Crystal; Symmetry; lab value; Method; Result
In2Cs3Sb2; Immm; -; r2SCAN+rVV10; "D_calc 4.65 g/cm3; ΔE vs. competing phases 38 meV/atom; cohesive energy per atom 2.41 eV atom⁻¹; total DOS at the Fermi energy 0.41 per eV per atom"
Sn23Fe6; Fm-3m; -; r2SCAN; "D_calc 7.62 g/cm3; ΔE vs. competing phases 239 meV/atom; cohesive energy per atom 3.31 eV atom⁻¹; total DOS at the Fermi energy 0.55 per eV per atom"
MgY2S3; P-3m1; -; r2SCAN; "D_calc 4.10 g/cm3; ΔE vs. competing phases 40 meV/atom; cohesive energy per atom 5.17 eV atom⁻¹; total DOS at the Fermi energy 0.29 per eV per atom"
Zn7Fe; Fm-3m; Zn7Fe (δ1, P63/mmc): density = 7.25 g/cm³; r2SCAN; "D_calc 7.82 g/cm3; ΔE vs. competing phases 25 meV/atom; cohesive energy per atom 1.85 eV atom⁻¹; total DOS at the Fermi energy 0.28 per eV per atom"
Ti2Mo2C3; C2/m; -; r2SCAN; "D_calc 6.79 g/cm3; ΔE vs. competing phases 34 meV/atom; cohesive energy per atom 6.82 eV atom⁻¹; total DOS at the Fermi energy 0.35 per eV per atom"
CdC4O4; I4/mcm; -; r2SCAN; "D_calc 3.83 g/cm3; ΔE vs. competing phases 409 meV/atom; cohesive energy per atom 5.42 eV atom⁻¹"
Ag2Cs2F5; Imma; -; r2SCAN+rVV10; "D_calc 5.61 g/cm3; ΔE vs. competing phases 43 meV/atom; cohesive energy per atom 3.44 eV atom⁻¹; total DOS at the Fermi energy 0.31 per eV per atom"
Zr2InSe4; P2/m; -; r2SCAN; "D_calc 5.09 g/cm3; ΔE vs. competing phases 27 meV/atom; cohesive energy per atom 4.74 eV atom⁻¹; total DOS at the Fermi energy 0.37 per eV per atom"